Simulation summary

1. wurtzite aluminum nitride in No. 186, Si_Al center, Cs-symmetric defect, net charge -1: PBEsol at r²SCAN's lattice mean separation of the defect's silicon atom from 3 neighbouring nitrogen atoms 1.825 Å